Calculated properties

Mn2FeNi [P4/mmm, No. 123] by r²SCAN (remark: doubtful: it includes the strain energy of another functional's geometry) → E_form 0.0 eV per atom